First-principles data

crystal & symmetry & method & ΔE_f [eV atom⁻¹] \\
\hline
Hf2TaWTc3Zn & P4mm, No. 99 & DFT-r2SCAN & -0.37 \\